* gas-phase dissociation Pt(NH2)(acac)⁺ → Pt(acac) + NH2⁺, acac: acetylacetonato: ωB97M-V//ωB97X-D3(BJ) (remark: not checked against measurements) D(0 K) 7.06 eV
* gas-phase process Ru(C2H4)(CO)4⁻ → Ru(C2H4)(CO)3⁻ + CO (parent anion made up of loosely bound fragments): ωB97M-V//ωB97X-D3(BJ) (remark: not checked against measurements) D(0 K) 0.44 eV